Simulation summary

Compound	Functional	Spin splitting at the conduction edge in r2SCAN [meV]	Linear coefficient of the conduction edge's spin splitting in r2SCAN [eV Å]	Share of Rashba's pattern in the conduction edge's spins in r2SCAN [%]	Share of the conduction edge's spins on one axis in r2SCAN [%]	Overall share of the conduction edge's spins on one axis in r2SCAN [%]	Valley splitting of the valence edge in r2SCAN [meV]
lisiguangite (BiCuPtS<sub>3</sub>)	r2SCAN with spin-orbit coupling	280	1.70	0.00	98	95	0.000